The etch step (*O)SiF3 + CF2(g) → SiF3-CF2-*O (CF2 inserting into the Si-O back bond; once the site has reacted with 2 HF) on α-cristobalite SiO2(101) with 4.9 single silanols per nm² (1.63 nm² cell) was studied in r2SCAN+rVV10, where its outward dipole moment of the cell with the products adsorbed, relative to the unreacted surface equals 0.14 e Å. Within r2SCAN+rVV10, the etch step (*Si)2(*SiH)CH + HCl(g) → (*Si)2CH2 + *SiHCl (HCl breaking the C-Si dimer bond; C in place of the reacting Si atom) on hydrogen-passivated Si(100)-2×1 surface with one hydrogen atom on each dimer atom (1.18 nm² cell) is found to have a change in the slab's outward dipole per simulation cell on going from the unreacted surface to the saddle point of -0.45 e Å, a q_Hirshfeld(reacting C, TS) of -0.21 e, a q_Hirshfeld(reacting Si, TS) of 0.22 e, a q_Hirshfeld(reacting Cl, TS) of -0.25 e, a q_Hirshfeld(reacting H, TS) of 0.02 e and an outward dipole moment of the cell with the products adsorbed, relative to the unreacted surface of -0.11 e Å.